Formula; Symmetry; System; Functional; Remark; Substitutional energy [eV]
orthorhombic Sc4GeTe3; Cmmm; bromine at the tellurium position (site 2 of 2), 1 out of 12; r2SCAN; -; 0.47
rhombohedral HgNa3F6; R3; indium at the mercury position, 1 out of 4; r2SCAN; -; -6.78
Al8PAs6Sb; Pmm2; Sn substituting for P, 1 in 4; PBEsol+D3(BJ); doubtful: it includes the strain energy of another functional's geometry; 2.26
triclinic SnGe5S3Te3; P1; aluminum at the germanium position (site 3 of 5), 1 out of 10; r2SCAN; doubtful: it includes the strain energy of another functional's geometry; -0.48